{"formula": "reactant complex (RC) of the protolysis NiClI(g) + HI(g) → NiI2(g) + HCl(g)", "case": "triplet multiplicity", "xc": "ωB97X-D3(BJ)", "H-Cl internuclear distance for the bond formed in going from reactants to products [Å]": 3.26, "Mayer bond order of the new H–Cl bond made by the reaction": 0.00}
{"formula": "reactant complex (RC) of the protolysis BCl2NH2(g) + NH3(g) → BCl(NH2)2(g) + HCl(g)", "case": "total electron spin 0", "xc": "ωB97X-D3(BJ)", "H-Cl internuclear distance for the bond formed in going from reactants to products [Å]": 2.87, "Mayer bond order of the new H–Cl bond made by the reaction": 0.00}
{"formula": "activated complex in the gas-phase protolytic reaction between RhClI2 and HI that yields RhI3 and HCl", "case": "reaction path with spin multiplicity 1", "xc": "ωB97X-D3(BJ)", "length of the developing hydrogen–chlorine bond [Å]": 1.98, "Mayer bond order of the forming H-Cl bond": 0.18}
{"formula": "reactant complex (RC) of the protolysis HfCl4(g) + CH3CH2OH(g) → Hf(CH3CH2O)Cl3(g) + HCl(g)", "case": "total electron spin 0", "xc": "ωB97X-D3(BJ)", "H-Cl internuclear distance for the bond formed in going from reactants to products [Å]": 2.64, "Mayer bond order of the new H–Cl bond made by the reaction": 0.02}
{"formula": "reactant complex (RC) of the protolysis Nb(NH2)2Cl3(g) + NH3(g) → Nb(NH2)3Cl2(g) + HCl(g)", "case": "total electron spin 0", "xc": "ωB97X-D3(BJ)", "H-Cl internuclear distance for the bond formed in going from reactants to products [Å]": 2.84, "Mayer bond order of the new H–Cl bond made by the reaction": 0.00}
{"formula": "reactant complex (RC) of the protolysis AlCl2F(g) + HF(g) → AlClF2(g) + HCl(g)", "case": "total electron spin 0", "xc": "ωB97X-D3(BJ)", "H-Cl internuclear distance for the bond formed in going from reactants to products [Å]": 3.69, "Mayer bond order of the new H–Cl bond made by the reaction": 0.00}
{"formula": "protolysis transition state (RhCl3 + (CH3)2NNH2 → Rh(CH3N(CH3)NH)Cl2 + HCl, gas phase)", "case": "reaction path with spin multiplicity 1", "xc": "ωB97X-D3(BJ)", "length of the developing hydrogen–chlorine bond [Å]": 1.43, "Mayer bond order of the forming H-Cl bond": 0.70}
{"formula": "reactant complex (RC) of the protolysis Hf(NH2)Cl3(g) + NH3(g) → Hf(NH2)2Cl2(g) + HCl(g)", "case": "total electron spin 0", "xc": "ωB97X-D3(BJ)", "H-Cl internuclear distance for the bond formed in going from reactants to products [Å]": 3.09, "Mayer bond order of the new H–Cl bond made by the reaction": 0.00}
{"formula": "the reactant complex of the gas-phase protolysis NbCl5 + CH3SH → Nb(CH3S)Cl4 + HCl", "case": "singlet", "xc": "ωB97X-D3(BJ)", "H-Cl internuclear distance for the bond formed in going from reactants to products [Å]": 2.89, "Mayer bond order of the new H–Cl bond made by the reaction": 0.00}
{"formula": "reactant complex (RC) of the protolysis RuCl2(CO)3(g) + CH3OH(g) → Ru(CH3O)Cl(CO)3(g) + HCl(g)", "case": "total electron spin 0", "xc": "ωB97X-D3(BJ)", "H-Cl internuclear distance for the bond formed in going from reactants to products [Å]": 2.34, "Mayer bond order of the new H–Cl bond made by the reaction": 0.08}